Calculated properties

[r2SCAN+rVV10] Si(100)-(2×1), with one F on each dimer atom, etch step (*Ge)2(*SiF)SiF + F2(g) → (*Ge)2SiF2 + *SiF2 (F2 breaking the Si-Si dimer bond; Ge in place of two of the site's Si neighbours), 1.18 nm² cell: zero-point correction to the reaction energy (from the separated reactants to the product) = 0.09 eV
[r2SCAN+rVV10] otherwise H-covered Si(001)-2×1, reaction Ge2H6(g) → GeH3* + GeH3* (dissociative adsorption; GeH3 goes to the Si atom and GeH3 to the Ge atom) at the two atoms of one dimer (bare Si and bare Ge), 2.36 nm² cell (remark: other bonds change too; the product isn't quite the equation's): zero-point correction to the reaction energy (from the separated reactants to the product) = -0.02 eV
[r2SCAN+rVV10] Re(0001) with a terrace Cl density of 1.0 per nm², etch step *Re + *Cl → ReCl(g) (the Re is an adatom, and takes Cl from the terrace), simulation cell with a 1.05 nm² cross-section parallel to the surface (remark: the open-shell product is less sure): zero-point correction to the reaction energy (to the separated products) = -0.04 eV
[r2SCAN+rVV10] unpassivated, adsorbate-free Ge(001) surface, 2×1, reaction SiCl2(g) → SiCl2* (addition to dangling bonds; the Si atom bridges the two sites) at the two atoms of one dimer (bare Ge and bare Ge), cell cross-section 2.56 nm² parallel to the surface: zero-point correction to the reaction energy (from the separated reactants to the product) = 0.06 eV
[r2SCAN+rVV10] bare α-quartz SiO2(0001), closed by siloxane bridges, reaction SiMe3(NMe2) → SiMe3* + NMe2* (dissociative adsorption), cell cross-section 1.44 nm² parallel to the surface (remark: may be largely strain): zero-point correction to the reaction energy (from the separated reactants to the product) = -0.02 eV
[r2SCAN+rVV10] amorphous SiO2 with one OH group to six Si (modelled as Si36O75H6), reaction Si-OH + H2O → Si-OH + H2O of one molecule with one Si-OH bond, at one 1.62 Å bond picked as typical, with the attacked Si bonded to 4 O, and the leaving O to 1 H and 1 Si at an angle of 118° to the bond (remark: the glass is a bond-switching model; an exchange, so it measures only a rearrangement of the glass): zero-point correction to the reaction energy (from the free gas and the empty glass, with the by-product removed to the gas) = 0.00 eV
[r2SCAN+rVV10] ZnF2(110), ligand transfer F* + AlCl(CH3)2 → Cl* + AlF(CH3)2, which hands Cl to a top Zn atom (originally bonded to 5 F), simulation cell with a 1.65 nm² cross-section parallel to the surface (remark: the product has a lower form): zero-point correction to the reaction energy (from the separated reactants to the separated products) = 0.00 eV
[r2SCAN+rVV10] bare TiN(100) facet, reaction MoF6 → MoF5* + F* (dissociative adsorption), cell cross-section 1.16 nm² parallel to the surface (remark: its electronic state is in doubt; the path was followed in a higher electronic state): zero-point correction to the reaction energy (from the separated reactants to the product) = 0.00 eV